formula & space group & case & functional & remark & result \\
\hline
hexagonal SiC & P63mc, #186 & (4,1) stacking fault on (0001), 4H polytype, stacking in Zhdanov notation, counted towards the silicon face & PBEsol on r2SCAN geometries & not checked against measurements & fault energy 23.0 mJ/m² \\
Si dangling bond back-bonded to two Si and one O near the Al2O3/Si(001) interface & - & 0.6 Å into the Si from interface 1, the upper (001) face of Si against Al2O3, total charge 0, reaction: Si-H + HF → Si-F + H2 & HSE06 + transition-state theory with a kT/h prefactor & one path at one site in one model; not checked against measurements & log10 of the zero-point-corrected forward rate per second (at 125 °C) -7.4; log10 of the zero-point-corrected forward rate per second (at 400 °C) 1.1; log10 of the zero-point-corrected reverse rate per second (at 125 °C) -5.1; log10 of the zero-point-corrected reverse rate per second (at 400 °C) 2.5 \\
monoclinic (P21/c) ZrO2 with Co on 3.12% of the cation sites and compensating vacancies on 1.56% of the O sites & - & stress-free, one quasi-random Zr31CoO63 cell & DFT (r2SCAN) & not checked against measurements & shortest edge of the pseudocubic cell 5.157 Å; middle edge of the pseudocubic cell 5.214 Å; longest edge of the pseudocubic cell 5.329 Å \\
bare Si(100), with buckled dimers (p(2×2)) & - & etch step PF3(g) → F (on 1 Si) + PF2 (on 1 Si) (PF3 breaking its P-F bond), 1.18 nm² cell & r2SCAN+rVV10 & - & F-P distance at the transition state (a bond that the reaction breaks) 1.68 Å \\